Computed values

VSi$_{2}$ (#139) by PET-OMat-S (machine-learned potential) => second-order elastic constant C$_{44}$ 180.3 GPa, isotropic Poisson ratio (VRH) 0.250 [experiment: VSi2 (P6222): Poisson's ratio 0.167]
Pt$_{6}$CdAl (#123) by PET-OMat-S (machine-learned potential) => second-order elastic constant C$_{44}$ 76.91 GPa, isotropic Poisson ratio (VRH) 0.376, polycrystalline P-wave velocity 3.904 km/s, transverse elastic wave velocity in the polycrystal 1.743 km/s, Debye temperature from elastic wave velocities 233.6 K
TaMoCN (#156) by PET-OMat-S (machine-learned potential) => second-order elastic constant C$_{44}$ 208.2 GPa, isotropic Poisson ratio (VRH) 0.245, polycrystalline P-wave velocity 7.179 km/s, transverse elastic wave velocity in the polycrystal 4.175 km/s, Debye temperature from elastic wave velocities 624.0 K
Co2LiSi (Fm-3m) by BEEF-vdW => second-order elastic constant C$_{44}$ 128.2 GPa, isotropic Poisson ratio (VRH) 0.224, polycrystalline P-wave velocity 7.294 km/s, transverse elastic wave velocity in the polycrystal 4.352 km/s, Debye temperature from elastic wave velocities 660.1 K
Ca$_{3}$Cu$_{2}$Cd$_{2}$P$_{4}$ (#164) by PET-OMAD-S (machine-learned potential) => second-order elastic constant C$_{44}$ 39.93 GPa, isotropic Poisson ratio (VRH) 0.237, polycrystalline P-wave velocity 5.254 km/s, transverse elastic wave velocity in the polycrystal 3.085 km/s, Debye temperature from elastic wave velocities 378.6 K
UAgAl (#194) by SevenNet-l3i5 (machine-learned potential) => second-order elastic constant C$_{44}$ 53.47 GPa, isotropic Poisson ratio (VRH) 0.277, polycrystalline P-wave velocity 3.956 km/s, transverse elastic wave velocity in the polycrystal 2.197 km/s, Debye temperature from elastic wave velocities 268.7 K
Ga$_{4}$Al$_{2}$As$_{3}$Bi$_{3}$ (#156) by SG4 => second-order elastic constant C$_{44}$ 22.40 GPa, isotropic Poisson ratio (VRH) 0.305, polycrystalline P-wave velocity 3.736 km/s, transverse elastic wave velocity in the polycrystal 1.979 km/s, Debye temperature from elastic wave velocities 219.7 K
NaAg$_{2}$PS$_{4}$ (#121) by PET-OMat-S (machine-learned potential) => second-order elastic constant C$_{44}$ 17.23 GPa, isotropic Poisson ratio (VRH) 0.331, polycrystalline P-wave velocity 4.167 km/s, transverse elastic wave velocity in the polycrystal 2.093 km/s, Debye temperature from elastic wave velocities 246.1 K
CoNiW$_{2}$P$_{4}$ (#164) by SevenNet-0 (machine-learned potential) => second-order elastic constant C$_{44}$ 87.90 GPa, isotropic Poisson ratio (VRH) 0.400
Cr2FeGaN (P4/mmm) by MACE-MPA-0 (machine-learned potential) => second-order elastic constant C$_{44}$ 80.69 GPa, isotropic Poisson ratio (VRH) 0.289, polycrystalline P-wave velocity 5.975 km/s, transverse elastic wave velocity in the polycrystal 3.253 km/s, Debye temperature from elastic wave velocities 486.1 K
MoC (#187), lattice fixed to that of VC by MACE-MPA-0 (machine-learned potential) => second-order elastic constant C$_{44}$ 156.6 GPa, isotropic Poisson ratio (VRH) 0.354, polycrystalline P-wave velocity 9.239 km/s, transverse elastic wave velocity in the polycrystal 4.387 km/s, Debye temperature from elastic wave velocities 695.2 K [experiment: unstrained MoC (phase not stated): Poisson's ratio 0.2038 (298 K, sample density 7.60 g/cm3, not fully dense), Debye temperature 620 K]
MgYNi$_{2}$ (#194) by MACE-MPA-0 (machine-learned potential) => second-order elastic constant C$_{44}$ 37.79 GPa, isotropic Poisson ratio (VRH) 0.328, polycrystalline P-wave velocity 4.732 km/s, transverse elastic wave velocity in the polycrystal 2.397 km/s, Debye temperature from elastic wave velocities 308.4 K
Y$_{3}$Rh$_{2}$Au (#123) by GGA-PBEsol => second-order elastic constant C$_{44}$ 36.43 GPa, isotropic Poisson ratio (VRH) 0.384, polycrystalline P-wave velocity 4.031 km/s, transverse elastic wave velocity in the polycrystal 1.750 km/s, Debye temperature from elastic wave velocities 215.4 K
CaFeAs$_{2}$O$_{6}$ (#146) by PET-OMat-S (machine-learned potential) => second-order elastic constant C$_{44}$ 6.28 GPa, isotropic Poisson ratio (VRH) 0.386, polycrystalline P-wave velocity 3.099 km/s, transverse elastic wave velocity in the polycrystal 1.334 km/s, Debye temperature from elastic wave velocities 180.8 K
Bi$_{3}$SbSTe$_{5}$ (#160) by PET-OMat-S+D3(BJ) (machine-learned potential) => second-order elastic constant C$_{44}$ 21.65 GPa, isotropic Poisson ratio (VRH) 0.294
MnFeZn$_{2}$ (#139), under 3 GPa pressure by SevenNet-l3i5 (machine-learned potential) => second-order elastic constant C$_{44}$ 91.93 GPa, isotropic Poisson ratio (VRH) 0.357, polycrystalline P-wave velocity 5.438 km/s, transverse elastic wave velocity in the polycrystal 2.564 km/s, Debye temperature from elastic wave velocities 367.5 K
CdS (#119), lattice fixed to that of MnS by PET-OMat-S (machine-learned potential) (remark: doubtful) => second-order elastic constant C$_{44}$ 17.52 GPa, isotropic Poisson ratio (VRH) 0.449, polycrystalline P-wave velocity 4.643 km/s, transverse elastic wave velocity in the polycrystal 1.410 km/s, Debye temperature from elastic wave velocities 169.2 K [experiment: unstrained CdS (P63mc): longitudinal speed of sound 4.5 km/s (single crystal, 300 K, piezoelectrically active mode); unstrained CdS (hexagonal, P63mc): Poisson's ratio 0.38 (polycrystal, 293 K), Debye temperature 215 K; unstrained CdS (hexagonal, point group 6mm, P63mc): transverse speed of sound 1800 m/s (single crystal, shear mode)]
Ba$_{2}$CuO$_{2}$F$_{2}$ (#139) by SevenNet-l3i5 (machine-learned potential) => second-order elastic constant C$_{44}$ 25.37 GPa, isotropic Poisson ratio (VRH) 0.296, polycrystalline P-wave velocity 4.599 km/s, transverse elastic wave velocity in the polycrystal 2.477 km/s, Debye temperature from elastic wave velocities 323.1 K
Ge$_{4}$SO$_{7}$ (#146) by MACE-MPA-0 (machine-learned potential) => second-order elastic constant C$_{44}$ 101.1 GPa, isotropic Poisson ratio (VRH) 0.341, polycrystalline P-wave velocity 6.812 km/s, transverse elastic wave velocity in the polycrystal 3.344 km/s, Debye temperature from elastic wave velocities 513.0 K
Y2CuO4 (I4/mmm), on the lattice of Ce2CuO4 by MACE-MPA-0 (machine-learned potential) => second-order elastic constant C$_{44}$ 18.60 GPa, isotropic Poisson ratio (VRH) 0.325
MgLaNi$_{2}$Bi$_{2}$ (#164) by PET-OMat-S (machine-learned potential) => second-order elastic constant C$_{44}$ 21.25 GPa, isotropic Poisson ratio (VRH) 0.342, polycrystalline P-wave velocity 3.455 km/s, transverse elastic wave velocity in the polycrystal 1.692 km/s, Debye temperature from elastic wave velocities 202.4 K
Fe3GaC2 (P63/mmc) by PET-OMat-S (machine-learned potential) => second-order elastic constant C$_{44}$ 72.40 GPa, isotropic Poisson ratio (VRH) 0.327, polycrystalline P-wave velocity 6.088 km/s, transverse elastic wave velocity in the polycrystal 3.088 km/s, Debye temperature from elastic wave velocities 481.3 K
TiRuRhTl (#216), lattice fixed to that of TiRuRhAl by GGA-PBEsol => second-order elastic constant C$_{44}$ 149.4 GPa, isotropic Poisson ratio (VRH) 0.361, polycrystalline P-wave velocity 6.134 km/s, transverse elastic wave velocity in the polycrystal 2.861 km/s, Debye temperature from elastic wave velocities 401.4 K
AuLi$_{8}$ (#139) by PET-MAD-S 1.6 (machine-learned potential) => second-order elastic constant C$_{44}$ 17.63 GPa, isotropic Poisson ratio (VRH) 0.258, polycrystalline P-wave velocity 3.818 km/s, transverse elastic wave velocity in the polycrystal 2.181 km/s, Debye temperature from elastic wave velocities 275.4 K